DFT-r2SCAN run on IrLi4O5 in C2/c finished: largest atomic magnetic moment = 1.01 Bohr magnetons, saturation magnetic polarisation Js = 0.00 T, lowest energy among non-FM spin configurations, referenced to FM = -107 meV per magnetic atom
r²SCAN+U run on FeMnO6Y2 in P2_1/m finished: calculated direct band gap = 1.62 eV
r²SCAN+U run on Ni7O8 in P-1 finished: largest atomic magnetic moment = 1.65 Bohr magnetons, saturation magnetic polarisation Js = 0.00 T, lowest energy among non-FM spin configurations, referenced to FM = -69 meV per magnetic atom
DFT-r2SCAN run on LuFe2Ga2 in I4/mmm finished: D_calc = 8.82 g/cm3, cohesive energy = 4.16 eV per atom, DOS(EF) = 0.581 per eV per atom
r²SCAN+rVV10 run on Fe2Se2Tl in C2/m finished: net magnetic moment μ = 0.0 μB/atom
DFT-r2SCAN run on CaLi2O7Ta2 in I4/mmm finished: net magnetic moment μ = 0.0 μB/atom
DFT-r2SCAN run on Ca2N3P in Cmc2_1 finished: net magnetic moment μ = 0.0 μB/atom
r²SCAN+rVV10 run on La2PdSe4 in P2_1/c finished: mean atomic volume = 25 A^3/atom
r²SCAN+rVV10 run on CaLiN in Pnma finished: heat of formation = -0.8 eV per atom
r²SCAN+U run on Na6Ni5Mn6O21(O2) in P1 finished: mean atomic volume = 11 A^3/atom
HSEsol run on Cd3Cl3P in P-3m1 finished: net magnetic moment μ = 0.0 μB/atom
DFT-r2SCAN run on NiPTa2 in Amm2 finished: D_calc = 13.15 g/cm3, cohesive energy = 6.73 eV per atom, DOS(EF) = 0.435 per eV per atom